DFT results

Q: What does PBE give for cesium lithium silver chloride (Cs$_2$LiAgCl$_4$) (P4mm, tetragonal) (remark: doubtful: the cell and its end members may not have kept one structure)?
A: The enthalpy of mixing ΔH$_{mix}$ from the P4/nmm end members CsAgCl$_2$ and CsLiCl$_2$ is 3.493 meV per atom.